crystal & symmetry & method & result \\
\hline
MgCa$_2$TeO$_6$ & C2/m & r2SCAN & mean electronic dielectric constant ε$_∞$ 3.439; long-wavelength index of refraction (isotropic average) 1.855 \\
silver gallium tin selenide (AgGaSnSe$_4$) & I-4 & PBEsol & lowest zone-center optical phonon frequency (negative if imaginary) 47.52 cm^-1 \\